Computed values

| Compound | Symmetry | System | Method | Remark | Result |
|---|---|---|---|---|---|
| hexagonal AlCTi2 | P63/mmc, No. 194 | antimony interstitial | optB86b-vdW on r²SCAN geometries | not checked against measurements; it pushes an atom of Al off its site | solution energy of Sb relative to bulk Sb -0.04 eV |
| tetragonal MoSi2 | I4/mmm, No. 139 | magnesium incorporated on the molybdenum sublattice | optB86b-vdW on r²SCAN geometries | not checked against measurements; may not be converged with the cell's size | heat of solution of magnesium (references: bulk Mg and bulk Mo) 3.21 eV |
| hexagonal B2Ta | P6/mmm, No. 191 | indium incorporated on the boron sublattice | optB86b-vdW on r²SCAN geometries | not checked against measurements | heat of solution of indium (references: bulk In and bulk B) 8.02 eV |
| RuAl | Pm-3m | Rh on Ru's site, rich limits set by the pure elements or spontaneous vacancies, ignoring other compounds | RPBE on r²SCAN geometries | not checked against measurements | dissolution energy of Rh from bulk Rh (Ru-rich) -1.00 eV; dissolution energy of Rh from bulk Rh (Al-rich) -2.26 eV |
| an extra Ti atom in amorphous HfO2 | - | charge +3, Fermi level at mid-gap, mean over cells' lowest sites | DD-PBE0 on r²SCAN geometries | not checked against measurements; a learned potential made the glass; the glass settled further in some cells | solution energy relative to a free titanium atom -7.58 eV |
| tetragonal Al3Ru2 | I4/mmm, No. 139 | tantalum incorporated on the aluminum sublattice, lowest-energy inequivalent site | optB86b-vdW on r²SCAN geometries | not checked against measurements | heat of solution of tantalum (references: bulk Ta and bulk Al) -0.14 eV |
| cubic CHf | Fm-3m, No. 225 | magnesium incorporated on the hafnium sublattice, rich limits from the elemental reference phases or the onset of spontaneous vacancy formation, neglecting secondary compound phases | RPBE on r²SCAN geometries | not checked against measurements | dissolution energy of Mg from bulk Mg (Hf-rich) 3.59 eV; dissolution energy of Mg from bulk Mg (C-rich) 2.47 eV |
| cubic NZr | Fm-3m, No. 225 | bound B–vacancy pair, with the vacancy on the N site,, B coordinated by 6 Zr, vacancy formation energy included, referenced to α-rhombohedral B and elemental N | r²SCAN | not checked against measurements | E_sol (no ZPE) 2.22 eV |
| hexagonal B2Nb | P6/mmm, No. 191 | indium interstitial | r²SCAN | not checked against measurements; the ideal crystal is unstable in this method; it pushes an atom of B off its site | solution energy of In relative to bulk In 12.11 eV |
| Zn_i in amorphous Nb2O5 | - | charge state q = +2, electron chemical potential at midgap, average over the cells' most stable sites | DD-PBE0 on r²SCAN geometries | not checked against measurements; a learned potential made the glass | solution energy relative to a free zinc atom -3.95 eV |
| an extra La atom in borosilicate glass with four B to 15 Si | - | charge +1, Fermi level at mid-gap, mean over cells' lowest sites | PBEsol on r²SCAN geometries | not checked against measurements; the glass is a bond-switching model | solution energy relative to bulk La -1.04 eV; solution energy relative to a free lanthanum atom -5.79 eV |
| RuSi | Pm-3m | Re on Si's site, rich limits set by the pure elements or spontaneous vacancies, ignoring other compounds | RPBE on r²SCAN geometries | not checked against measurements; may not be converged with the cell's size | dissolution energy of Re from bulk Re (Ru-rich) 2.94 eV; dissolution energy of Re from bulk Re (Si-rich) 3.41 eV |
| hexagonal MoP | P-6m2, No. 187 | zinc incorporated on the phosphorus sublattice | RPBE on r²SCAN geometries | not checked against measurements | heat of solution of zinc (references: bulk Zn and bulk P) 2.08 eV |
| hexagonal Pd2Si | P-62m, No. 189 | tin incorporated on the silicon sublattice, lowest-energy inequivalent site | optB86b-vdW on r²SCAN geometries | not checked against measurements | heat of solution of tin (references: bulk Sn and bulk Si) 0.48 eV |
| cubic AlRh | Pm-3m, No. 221 | silver incorporated on the rhodium sublattice | optB86b-vdW on r²SCAN geometries | not checked against measurements | heat of solution of silver (references: bulk Ag and bulk Rh) 2.72 eV |
| In_i in amorphous Zr2Al2O7 | - | charge state q = +3, electron chemical potential at midgap, average over the cells' most stable sites | DD-PBE0 on r²SCAN geometries | not checked against measurements; a learned potential made the glass | solution energy relative to a free indium atom -2.31 eV |
| orthorhombic RhSi | Pnma, No. 62 | iodine interstitial, lowest-energy site, I referenced to HI with H2 as by-product | PBEsol on rescaled r²SCAN geometries | not checked against measurements; the lowest interstitial has a host atom off its site, which may take a high barrier to reach; the small cell strains the interstitial, raising its energy | E_sol (no ZPE) 5.91 eV; solution energy with zero-point vibrational energy (ZPVE) evaluated at the r2SCAN level 5.93 eV |
| cubic Pd | Fm-3m, No. 225 | Br–vacancy complex, Br coordinated by 12 Pd, vacancy formation energy included, Br referenced to gas-phase Br2 | PBEsol on rescaled r²SCAN geometries | not checked against measurements; run without spin, though r2SCAN would give the crystal moments | E_sol (no ZPE) 1.05 eV; solution energy with zero-point vibrational energy (ZPVE) evaluated at the r2SCAN level 1.05 eV |
| hexagonal NbSi2 | P6222, No. 180 | bound O–vacancy pair, with the vacancy on the Nb site,, O neighboring 3 Si, incl. Nb vacancy formation, μ_O from H2O with H2 as product, μ_Nb from pure Nb | r²SCAN | not checked against measurements | E_sol (no ZPE) 4.47 eV; ZPE-corrected solution energy 4.25 eV |
| cubic NW | Pm-3m, No. 221 | germanium incorporated on the nitrogen sublattice, rich limits from the elemental reference phases or the onset of spontaneous vacancy formation, neglecting secondary compound phases | r²SCAN | not checked against measurements | dissolution energy of Ge from bulk Ge (W-rich) 4.01 eV; dissolution energy of Ge from bulk Ge (N-rich) 4.97 eV |
| interstitial Nb solute atom in hydrogenated amorphous silicon carbonitride SiCN:H (39% H) | - | charge state q = +3, electron chemical potential at midgap, average over the cells' most stable sites | HSE06 on r²SCAN geometries | not checked against measurements; the glass is a bond-switching model; the glass settled further in some cells | solution energy relative to a free niobium atom -0.14 eV |
| cubic Al2Au | Fm-3m, No. 225 | osmium incorporated on the gold sublattice | RPBE on r²SCAN geometries | not checked against measurements | heat of solution of osmium (references: bulk Os and bulk Au) 0.36 eV |
| V2N | P-31m | O trapped at a vacancy of N, the lowest of the inequivalent N sites, O next to 6 V, including the vacancy's formation, O taken from H2O with release of H2, removed N referred to the pure element | RPBE on rescaled r²SCAN geometries | not checked against measurements | E_sol (no ZPE) 1.65 eV; solution energy with zero-point vibrational energy (ZPVE) evaluated at the r2SCAN level 1.45 eV |
| cubic CTi | Fm-3m, No. 225 | tin incorporated on the titanium sublattice, rich limits from the elemental reference phases or the onset of spontaneous vacancy formation, neglecting secondary compound phases | r²SCAN | not checked against measurements | dissolution energy of Sn from bulk Sn (Ti-rich) 5.23 eV; dissolution energy of Sn from bulk Sn (C-rich) 4.43 eV |
| tetragonal IrO2 | P42/mnm, No. 136 | tantalum interstitial | PBEsol on r²SCAN geometries | not checked against measurements | solution energy of Ta relative to bulk Ta 0.44 eV |
| tetragonal Al3Ti | I4/mmm, No. 139 | antimony incorporated on the titanium sublattice | RPBE on r²SCAN geometries | not checked against measurements | heat of solution of antimony (references: bulk Sb and bulk Ti) 3.35 eV |
| trigonal Al3Ni2 | P-3m1, No. 164 | lanthanum incorporated on the nickel sublattice, rich limits from the elemental reference phases or the onset of spontaneous vacancy formation, neglecting secondary compound phases | RPBE on r²SCAN geometries | not checked against measurements | dissolution energy of La from bulk La (Ni-rich) 2.72 eV; dissolution energy of La from bulk La (Al-rich) 1.23 eV |
| Zr2Al2O7 in non-crystalline form | - | one Ne atom, lowest-energy site in one cell, centered 2.26 Å from the nearest atom of the pristine glass, shortest contact Ne–O 2.45 Å | r²SCAN on r²SCAN+rVV10 geometries | not checked against measurements; a learned potential made the glass | E_sol (vs. free gas, < 0 if bound) 0.43 eV |
| Sb_i in amorphous WSi2 | - | initial guess: largest voids, structure relaxed, mean across sites | PBEsol on r²SCAN geometries | not checked against measurements; a learned potential made the glass | solution energy relative to bulk Sb 1.26 eV |
| Pb interstitial in hydrogenated amorphous silicon nitride (a-SiN:H, 20 at.% H) | - | charge state q = +2, electron chemical potential at midgap, average over the cells' most stable sites | r²SCAN | not checked against measurements; the glass is a bond-switching model; the guest binds to a flaw of the glass in some cells | solution energy relative to bulk Pb 2.46 eV; solution energy relative to a free lead atom -0.36 eV |
| an extra Y atom in organosilicate glass (SiCOH) with one methyl group to each Si | - | charge +1, Fermi level at mid-gap, mean over cells' lowest sites | DD-PBE0 on r²SCAN geometries | not checked against measurements; the glass is a bond-switching model | solution energy relative to a free yttrium atom -4.87 eV |
| In_i in amorphous CaMgSi2O6 | - | charge state q = +3, electron chemical potential at midgap, average over the cells' most stable sites | PBEsol on r²SCAN geometries | not checked against measurements; a learned potential made the glass | solution energy relative to bulk In 1.49 eV; solution energy relative to a free indium atom -1.23 eV |